DFT results

Within HSE06 hybrid DFT, the (010) Ag2TeSeS2 surface [Cc] (top layer S, then Ag, from the bulk band edges) is found to have an ionization energy of 6.02 eV.
the (110) 3C-SiC surface (top layer SiC, then SiC, from the bulk band edges) was studied in r2SCAN meta-GGA, where its ionization energy equals 6.20 eV. In experiments on SiC (cubic, F-43m), the ionisation energy is 7 eV (photoemission threshold).
Within HSE06 hybrid DFT, the (100) YIrO4 surface [P2_1/c] (top layer O, then Y, O and IrO, from the bulk band edges) is found to have an ionization energy of 5.25 eV.
Within r²SCAN+rVV10, the (10-10) DyAl3Cl12 surface [P3_112] (top layer 2 Cl, then 2 Al, 4 Cl, 2 Cl, Dy (out of DyCl2) and 4 Cl, from the bulk band edges) (remark: 4f levels left out) is found to have an ionization energy of 8.88 eV.
the (111) GaMo4Te4Se4 surface [F-43m] (top layer Mo, then 3 Se, from the bulk band edges) was studied in HSE06 hybrid DFT, where its ionization energy equals 3.86 eV.
Within HSE06 hybrid DFT, the (013) surface of SrAu2P4 [Fddd] (ending in half a plane of SrAu2 over P, from the bulk band edges) is found to have an ionization energy of 4.20 eV.
Within HSE06 hybrid DFT, the (11-20) surface of BaSnF6 [R-3] (ending in F over F, F and BaSn, from the bulk band edges) is found to have an ionization energy of 11.13 eV.
Within HSE06 hybrid DFT, the (010) ordered Hf0.75Ti0.25O2 surface [P-1] (top layer 2 O, then 2 O and 2 Hf, from the bulk band edges) is found to have an ionization energy of 8.31 eV.
Within HSE06 hybrid DFT, the (001) Bi3NbO7 surface [C222_1] (top layer Bi2O3, then O, from the bulk band edges) is found to have an ionization energy of 5.18 eV.
Within r2SCAN meta-GGA, the (210) Sr2NF surface [Fd-3m] (top layer N (out of Sr2N2F2), then Sr, Sr2NF2 (out of Sr2N2F2) and Sr, from the bulk band edges) is found to have an ionization energy of 3.01 eV.
the (001) IrSiSe surface [P2_1/c] (top layer Se, then Si, from the bulk band edges) was studied in r2SCAN meta-GGA, where its ionization energy equals 5.50 eV.
Within r2SCAN meta-GGA, the (100) Ba4Mg(CN2)4F2 surface [P2_1/c] (top layer N, then C, from the bulk band edges) is found to have an ionization energy of 5.89 eV.
the (001) Y3VO7 surface [C222_1] (top layer Y, then 3 O, from the bulk band edges) was studied in HSE06 hybrid DFT, where its ionization energy equals 4.83 eV.
Within r2SCAN meta-GGA, the (010) surface of ErMoB4 [Pbam] (ending in B over B and Er, from the bulk band edges) (remark: 4f levels left out) is found to have an ionization energy of 4.57 eV.
The (311) surface of LiAlSi [F-43m] (ending in half a plane of Li over Al, from the bulk band edges) was studied in HSE06 hybrid DFT, where its ionization energy equals 3.38 eV.
Within r²SCAN+rVV10, the (100) SiS2 surface [P2_1/c] (top layer S, then S and Si, from the bulk band edges) is found to have an ionization energy of 6.75 eV.